Simulation summary

Q: What does DFT-HSE06 give for the (101) surface of Sr2Pd [I4/mcm] (12.7 Å film)?
A: The electron work function is 2.58 eV.